hydrogenated a-SiC containing 42 atom % H (Si40C44H60 supercell), reaction Si-H + CH3OH → Si-OCH3 + H2 of one molecule with one Si-H bond, at the bond with the lowest-energy activated complex found by PBE0-D3(BJ) on r²SCAN+rVV10 geometries (remark: barely checked against measurements; the glass is a bond-switching model; probably about 0.2 eV too low, to judge by coupled cluster on molecules) → reaction barrier measured from the molecule's most stable state beside the bond 1.54 eV
α-cristobalite SiO2(101) with 4.9 single Si-OH groups per nm², reaction O-SbBr2* + H2O → O-SbBr(OH)* + HBr (co-reactant's ligand exchange; following O-H* + SbBr3 → O-SbBr2* + HBr; the grafted Sb is bonded to one O of the surface), 1.63 nm² surface cell by rev-vdW-DF2//r²SCAN+rVV10 (remark: r2SCAN+rVV10 missed its lab check on barriers; a barrierless path may exist; a lower path may exist) → activation energy from the adsorbed state 0.86 eV, energy of the transition state above the separated reactants 0.20 eV, barrier for the back reaction of the adsorbed products 0.00 eV, overall kinetic barrier for reaction and desorption (largest cumulative climb between any state and a later one) 1.20 eV
hydroxylated monoclinic HfO2(-111) with 2.3 terminal and 2.3 bridging OH/nm², reaction O-Hf(OtBu)3* + H2O → O-Hf(OH)(OtBu)2* + tBuOH (co-reactant's ligand exchange; following O-H* + Hf(OtBu)4 → O-Hf(OtBu)3* + tBuOH; the grafted Hf is bonded to two O of the surface), 1.31 nm² surface cell by RPBE//r²SCAN+rVV10 (remark: r2SCAN+rVV10 missed its lab check on barriers; a higher saddle may lie on the way; the barrier may be largely the molecule's release from another site; the saddle may be that of another motion) → activation energy from the adsorbed state 1.08 eV, energy of the transition state above the separated reactants 0.52 eV, barrier for the back reaction of the adsorbed products 1.60 eV
LiF(100) slab, ligand transfer F* + Ga(NMe2)3 → NMe2* + GaF(NMe2)2, which hands NMe2 to a top Li atom (originally bonded to 5 F), 1.18 nm² surface cell by rev-vdW-DF2//r²SCAN+rVV10 (remark: r2SCAN+rVV10 missed its lab check on barriers; a lower path may exist; no saddle was found; the product has a lower form) → activation energy from the adsorbed state 3.76 eV
NH2/OH/NH-terminated a-Si2N2O (1.7, 3.4 and 3.4 groups/nm², respectively), etch step (*N)(*O)2Si(NH2) + HF(g) → (*N)(*O)SiF(NH2) + *OH (HF breaking the Si-O back bond), reacting Si: initial d(Si-O) = 1.63, 1.64 Å, d(Si-N) = 1.71, 1.72 Å, 1.63 Å bond broken, 1.18 nm² supercell by rev-vdW-DF2//r²SCAN+rVV10 (remark: r2SCAN+rVV10 missed its lab check on barriers; its edge-sharing tetrahedra may be unusually reactive; one patch of a glass that a learned potential made; one site of one small amorphous model; the surface is metastable, as it has a lower form) → activation energy from the adsorbed state 1.03 eV, ΔETS vs. isolated reactants 0.09 eV, backward activation energy Ea,b 0.36 eV
Ge(111) with a monolayer of H (one on each outermost Ge atom), etch step (*Ge)GeHF2 + HF(g) + H2O(g) → *GeH + GeHF3(g) + H2O(g) (HF breaking the last Ge-Ge back bond, with H2O as the proton's relay), 1.25 nm² surface cell by HSE06-D3(BJ)//r²SCAN+rVV10 with a ωB97M-V cluster correction (remark: r2SCAN+rVV10 missed its lab check on barriers; a lower path may exist) → activation energy from the adsorbed state 1.99 eV, ΔETS vs. isolated reactants 1.13 eV, transition-state energy relative to the adsorbed products 1.44 eV
clean (110) surface of GaAs, reaction H2S(g) → SH* + H* (dissociative adsorption; SH goes to the Ga atom and H to the As atom) at two top atoms that face each other across a trough (bare Ga and bare As), 1.35 nm² surface cell by r²SCAN+rVV10 (remark: this method missed its lab check on barriers) → activation energy from the adsorbed state 0.31 eV, energy of the transition state above the separated reactants -0.55 eV, ΔE‡_rev 0.13 eV
amorphous Si3N4 with 4.3 NH2 and 4.3 NH per nm², etch step (*N)3Si(NH2) + HF(g) + HF(g) → (*N)3SiF + HF(g) + NH3(g) (HF replacing NH2, with a second HF as the proton's relay), at the Si that starts bonded to N at 1.72, N at 1.75, N at 1.77 and N at 1.77 Å, whose 1.72 Å bond breaks, 1.16 nm² cell by HSE06-D3(BJ)//r²SCAN+rVV10 (remark: r2SCAN+rVV10 missed its lab check on barriers; a higher saddle may lie on the way; a proton is already shared or passed in the adsorbed state; its edge-sharing tetrahedra may be unusually reactive; one patch of a glass that a learned potential made; one site of one small amorphous model; the saddle covers only a later part of the step; the surface is metastable, as it has a lower form) → activation energy from the adsorbed state 1.22 eV
glassy TiO2, reaction Ti-O + CH3OH → Ti-OCH3 + H-O of one molecule with one Ti-O bond, for one representative 1.97 Å Ti–O bond, attacked Ti coordinated by 6 O, leaving O by 3 Ti, at 102° and 145° to the breaking bond by r²SCAN on r²SCAN+rVV10 geometries (remark: barely checked against measurements; a learned potential made the glass; other bonds change too; probably about 0.2 eV too low, to judge by coupled cluster on molecules; the search is unsure in glasses with a metal; includes the molecule's move from another atom, where it may react more easily; the attacked bond doesn't fully break) → reaction barrier measured from the molecule's most stable state beside the bond 1.76 eV
fluorinated (-111) facet of m-ZrO2 carrying 18.0 F per square nanometre, ligand transfer F* + AlCl2(CH3) → Cl* + AlFCl(CH3), which hands Cl to a top Zr atom (originally bonded to 5 F and 3 O), 1.33 nm² surface cell by rev-vdW-DF2//r²SCAN+rVV10 (remark: r2SCAN+rVV10 missed its lab check on barriers; a higher saddle may lie on the way; the barrier may be largely the molecule's release from another site; the starting site has a lower form; the surface is metastable, as it has a lower form) → activation energy from the adsorbed state 0.46 eV, ΔETS (relative to the separated reactants) -0.68 eV, ETS − E_products(ads) 0.44 eV
clean Al(111), reaction SiH3(NiPr2) → SiH3* + NiPr2* (dissociative adsorption), 1.10 nm² surface cell by r²SCAN+rVV10 (remark: this method missed its lab check on barriers; a higher saddle may lie on the way; a lower path may exist) → activation energy from the adsorbed state 1.02 eV, energy of the transition state above the separated reactants 0.50 eV, ΔE‡_rev 0.08 eV, overall energy barrier (largest rise from any state to a later one) 1.02 eV
bare wurtzite ZnO(10-10), reaction AlCl3 → AlCl2* + Cl* (dissociative adsorption), 1.34 nm² cell by rev-vdW-DF2//r²SCAN+rVV10 (remark: r2SCAN+rVV10 missed its lab check on barriers) → activation energy from the adsorbed state 0.27 eV, ΔETS (vs. separated reactants) -3.10 eV, barrier ΔE‡ to the back reaction 0.21 eV
Si(110) with a monolayer of H (one on each outermost Si atom), etch step (*Si)(*SiH)SiF2 + HF(g) + NH3(g) → (*Si)SiF3 + *SiH2 + NH3(g) (HF breaking the Si-Si chain bond, with NH3 as the proton's relay; once the site has reacted with 1 HF), 1.25 nm² surface cell by RPBE//r²SCAN+rVV10 (remark: r2SCAN+rVV10 missed its lab check on barriers) → activation energy from the adsorbed state 1.33 eV
otherwise hydrogen-terminated Si(110) surface, reaction CH3* + H* → CH4(g) (recombinative desorption) at two top atoms that face each other across a trough (Ge-CH3 and Ge-H), 1.25 nm² surface cell by HSE06-D3(BJ)//r²SCAN+rVV10 with a ωB97M-V cluster correction (remark: r2SCAN+rVV10 missed its lab check on barriers; a state with two lone dangling bonds may have a lower, spin-polarized form) → activation energy from the start of the reaction path 2.78 eV
AlN(10-10), with one OH on each top Al and one H on each top N, reaction O-H* + AlMe3 → O-AlMe2* + CH4 (first ligand exchange), 0.93 nm² cell by rev-vdW-DF2//r²SCAN+rVV10 (remark: r2SCAN+rVV10 missed its lab check on barriers) → activation energy from the adsorbed state 0.62 eV, ΔETS (vs. separated reactants) -0.65 eV, transition-state energy relative to the adsorbed products 2.19 eV
glassy InGaZnO4, reaction Ga-O + NH3 → Ga-NH2 + H-O of one molecule with one Ga-O bond, breaking one 1.85 Å bond picked to give a low-energy product, where the target Ga has 5 bonds to O and the outgoing O has 1 to Ga and 2 to In, the breaking one meeting the others at 97° and 150° by rev-vdW-DF2 on r²SCAN+rVV10 geometries (remark: barely checked against measurements; a learned potential made the glass; other bonds change too; probably about 0.2 eV too low, to judge by coupled cluster on molecules; the search is unsure in glasses with a metal; includes the molecule's move from another atom, where it may react more easily; the attacked bond doesn't fully break) → reaction barrier measured from the molecule's most stable state beside the bond 1.46 eV
clean (110) surface of AlSb, reaction Ga(CH3)3(g) → Ga(CH3)2* + CH3* (dissociative adsorption; Ga(CH3)2 goes to the Sb atom and CH3 to the Al atom) at two bonded surface atoms (bare Al and bare Sb), 1.61 nm² surface cell by r²SCAN+rVV10 (remark: this method missed its lab check on barriers; a lower path may exist; no saddle was found) → activation energy from the start of the reaction path 0.00 eV
amorphous Ta2O5 surface with 4.7 OH groups per square nanometer, reaction O-TaCl4* + H2O → O-TaCl3(OH)* + HCl (co-reactant's ligand exchange; following O-H* + TaCl5 → O-TaCl4* + HCl; the grafted Ta is bonded to one O of the surface; one surface proton has also moved), 1.27 nm² supercell by HSE06-D3(BJ)//r²SCAN+rVV10 (remark: r2SCAN+rVV10 missed its lab check on barriers; one patch of a glass that a learned potential made; the barrier may be largely the molecule's release from another site; the reference surface relaxed to a lower form) → activation energy from the adsorbed state 0.96 eV, ΔETS (vs. separated reactants) 0.07 eV, transition-state energy relative to the adsorbed products 0.18 eV, overall kinetic barrier (largest E_later − E_earlier over all pairs of states, counting desorption) 1.22 eV
GaF3 in the amorphous phase, ligand transfer F* + SiCl2(CH3)2 → Cl* + SiFCl(CH3)2, which hands Cl to a top Ga atom (originally bonded to 5 F), 1.39 nm² surface cell by HSE06-D3(BJ)//r²SCAN+rVV10 (remark: r2SCAN+rVV10 missed its lab check on barriers; one site of one small amorphous model) → activation energy from the adsorbed state 0.31 eV, ΔETS (relative to the separated reactants) -0.25 eV, ETS − E_products(ads) 0.93 eV
GaN(0001), with three Cl for every four top Ga atoms, ligand transfer Cl* + HCOOH → HCOO* + HCl, which hands HCOO to a top Ga atom (originally bonded to 3 N and 2 Cl), 1.05 nm² cell by ωB97M-V//r²SCAN+rVV10 (remark: r2SCAN+rVV10 missed its lab check on barriers; a higher saddle may lie on the way; the polar slab has an unscreened field) → activation energy from the adsorbed state 1.41 eV, ΔETS (relative to the separated reactants) 0.54 eV